Simulation summary

With r2SCAN, we obtain for a Zn atom (bonded to 4 O; 2.60 Å from the defect) at interstitial H (charge +1; as a hydroxyl; nearest metals Ga at 2.3 Å, Ga at 2.4 Å, Ga at 2.6 Å, Zn at 2.6 Å and Zn at 3.0 Å) in a-Ga-Zn-O (cation ratio Ga:Zn = 2:1) (remark: not checked against measurements; a learned potential made the glass; without the cell's charged background, about 0.2 eV higher per unit of positive charge; with the core hole its sign may differ) an initial-state chemical shift of the Zn 1s binding energy from its mean in the defect-free film of 0.10 eV and an initial-state chemical shift of the Zn 1s XPS binding energy from the same atom's defect-free value of 0.27 eV.